Calculated properties

Task: estimate the r2SCAN meta-GGA result for B12H12K2 (Fm-3, cubic).
Answer: strongest infrared line 2565 cm-1, strongest infrared line's intensity 3652 km/mol, total infrared intensity 4366 km/mol and highest polar longitudinal frequency 2581 cm-1

Q: What does r2SCAN meta-GGA give for Al2Ca3P4 (Pnnm, orthorhombic)?
A: The strongest infrared line is 324 cm-1, the strongest infrared line's intensity is 1512 km/mol, the total infrared intensity is 5475 km/mol and the highest polar longitudinal frequency is 447 cm-1.

Q: What does r2SCAN+rVV10 and r2SCAN give for SrAgSbSe3 (P21/m)?
A: The strongest infrared line is 31 cm-1, the strongest infrared line's intensity is 718 km/mol, the total infrared intensity is 2207 km/mol and the highest polar longitudinal frequency is 197 cm-1.

Task: estimate the r2SCAN meta-GGA result for In2BP3O12 (P63/m).
Answer: strongest infrared line 1082 cm-1, strongest infrared line's intensity 2912 km/mol, total infrared intensity 14778 km/mol and highest polar longitudinal frequency 1447 cm-1

Q: What does r2SCAN and HSE06 give for Ag2PtF8 (C2/m)?
A: The strongest infrared line is 565 cm-1, the strongest infrared line's intensity is 600 km/mol, the total infrared intensity is 2261 km/mol and the highest polar longitudinal frequency is 613 cm-1.

Task: estimate the r2SCAN+U and HSE06 result for O4TiV (Pmn21, orthorhombic).
Answer: strongest infrared line 501 cm-1, strongest infrared line's intensity 2930 km/mol, total infrared intensity 11140 km/mol and highest polar longitudinal frequency 935 cm-1

Q: What does r2SCAN+rVV10 and r2SCAN give for In2S3 (Cc)?
A: The strongest infrared line is 271 cm-1, the strongest infrared line's intensity is 360 km/mol, the total infrared intensity is 1505 km/mol and the highest polar longitudinal frequency is 376 cm-1.

Q: What does r2SCAN meta-GGA give for Zn2Ti3O8 (P4332)?
A: The strongest infrared line is 525 cm-1, the strongest infrared line's intensity is 3833 km/mol, the total infrared intensity is 15694 km/mol and the highest polar longitudinal frequency is 790 cm-1.

Task: estimate the r2SCAN+U and HSE06 result for CrO4Y (I4122, tetragonal).
Answer: strongest infrared line 763 cm-1, strongest infrared line's intensity 2187 km/mol, total infrared intensity 5989 km/mol and highest polar longitudinal frequency 946 cm-1

Task: estimate the r2SCAN meta-GGA result for Cu2ZnGeSe4 (I-4).
Answer: strongest infrared line 250 cm-1, strongest infrared line's intensity 359 km/mol, total infrared intensity 1065 km/mol and highest polar longitudinal frequency 265 cm-1

Q: What does r2SCAN meta-GGA give for BaTm2O4 (Pnma)?
A: The strongest infrared line is 257 cm-1, the strongest infrared line's intensity is 1889 km/mol, the total infrared intensity is 5433 km/mol and the highest polar longitudinal frequency is 584 cm-1.

Task: estimate the PBEsol+U result for B4O12SrV3 (P1, triclinic).
Answer: strongest infrared line 1084 cm-1, strongest infrared line's intensity 4893 km/mol, total infrared intensity 28825 km/mol and highest polar longitudinal frequency 1357 cm-1

Q: What does r2SCAN meta-GGA give for Al2As2Cs2O7 (Imm2, orthorhombic)?
A: The strongest infrared line is 736 cm-1, the strongest infrared line's intensity is 2176 km/mol, the total infrared intensity is 7252 km/mol and the highest polar longitudinal frequency is 965 cm-1.

Q: What does r2SCAN meta-GGA give for Ta3AsP6O24 (R3)?
A: The strongest infrared line is 932 cm-1, the strongest infrared line's intensity is 12891 km/mol, the total infrared intensity is 50750 km/mol and the highest polar longitudinal frequency is 1259 cm-1.

Task: estimate the r2SCAN+U and HSE06 result for Cl2Fe2O5Sr3 (I4/mmm, tetragonal).
Answer: strongest infrared line 290 cm-1, strongest infrared line's intensity 3712 km/mol, total infrared intensity 8265 km/mol and highest polar longitudinal frequency 793 cm-1

Task: estimate the r2SCAN meta-GGA result for LaMgNO (Pca21, orthorhombic).
Answer: strongest infrared line 225 cm-1, strongest infrared line's intensity 459 km/mol, total infrared intensity 4151 km/mol and highest polar longitudinal frequency 658 cm-1

Task: estimate the r2SCAN meta-GGA result for Cd3O5Si (P4/nmm, tetragonal).
Answer: strongest infrared line 895 cm-1, strongest infrared line's intensity 1722 km/mol, total infrared intensity 5678 km/mol and highest polar longitudinal frequency 1012 cm-1

Q: What does r2SCAN meta-GGA give for LiPb2B5O10 (P21/m)?
A: The strongest infrared line is 1285 cm-1, the strongest infrared line's intensity is 2435 km/mol, the total infrared intensity is 15955 km/mol and the highest polar longitudinal frequency is 1465 cm-1.

Q: What does r2SCAN+U and HSE06 give for Ba2Co(SeO3)2Cl2 (Pnnm)?
A: The strongest infrared line is 670 cm-1, the strongest infrared line's intensity is 1353 km/mol, the total infrared intensity is 5276 km/mol and the highest polar longitudinal frequency is 844 cm-1.

Task: estimate the r2SCAN meta-GGA result for Sr2ZnGe2O7 (P-421m).
Answer: strongest infrared line 310 cm-1, strongest infrared line's intensity 1352 km/mol, total infrared intensity 5840 km/mol and highest polar longitudinal frequency 863 cm-1

Q: What does r2SCAN+U and HSE06 give for infinite-layer FeO2Sr (P4/mmm, tetragonal)?
A: The strongest infrared line is 296 cm-1, the strongest infrared line's intensity is 1373 km/mol, the total infrared intensity is 2665 km/mol and the highest polar longitudinal frequency is 646 cm-1.

Task: estimate the r2SCAN meta-GGA result for O6PtSrTe (P312, trigonal).
Answer: strongest infrared line 505 cm-1, strongest infrared line's intensity 2726 km/mol, total infrared intensity 4562 km/mol and highest polar longitudinal frequency 684 cm-1

Task: estimate the r2SCAN+rVV10 and HSE06 result for CoC4N2H4Cl2 (Cmmm).
Answer: strongest infrared line 1437 cm-1, strongest infrared line's intensity 280 km/mol, total infrared intensity 943 km/mol and highest polar longitudinal frequency 3232 cm-1

Task: estimate the r2SCAN+rVV10 and r2SCAN result for cubic BaCl2 (Fm-3m, cubic).
Answer: strongest infrared line 135 cm-1, strongest infrared line's intensity 419 km/mol, total infrared intensity 419 km/mol and highest polar longitudinal frequency 210 cm-1